Calculated properties

Formula, Symmetry, Theory, DOS near EF (about ±0.2 eV) [states/eV per atom], Maximum local spin moment [μ_B]
Cu1 O6 Pb1 Pt2, "Cmmm, #65", LAK, 0.603, 0.000